a-InGaZnO4, O atom (bonded to 1 In, 1 Ga and 1 Zn; 2.43 Å from the defect) at an O vacancy (charge 0; the missing O was bonded to 2 In and 2 Zn; nearest metals In at 1.7 Å, Zn at 1.8 Å, In at 2.4 Å, Ga at 3.0 Å and Zn at 3.5 Å) by LAK on r2SCAN geometries (remark: such values missed their lab check; a learned potential made the glass; includes a lasting rearrangement of the glass) -> ¹⁷O NMR quadrupolar coupling parameter C_Q 4.58 MHz